Formula, Space group, System, Theory, DOS near EF (about ±0.4 eV) [states/eV per atom]
In3NPSb, No. 8, "neutral missing antimony atom (v_Sb) (site 2 of 2), 36-atom cell", r2SCAN, 0.140
Cu5SbAs2Se8, No. 1, middle pair, PBEsol, 0.432